Cd₃Zn₂S₃Se₂ (112̄0) surface (R3m, No. 160), 6.1 Å thin film by r2SCAN+D3(BJ) -> conduction band minimum below the vacuum level 3.8 eV
3R-WS2 (R3m), sheet, 5 layers by r2SCAN+D3(BJ)-ATM (remark: doubtful) -> conduction band minimum below the vacuum level 4.2 eV
α-CuInSe₂ (110) surface, 8.2 Å thin film by DFT-PBEsol -> conduction band minimum below the vacuum level 4.4 eV; vs experimental value: CuInSe2 (chalcopyrite, I-42d): electron affinity 4.58 eV (300 K)
InGaSe2 (Cm), sheet, 3 layers by PBE+D3(BJ) -> conduction band minimum below the vacuum level 4.4 eV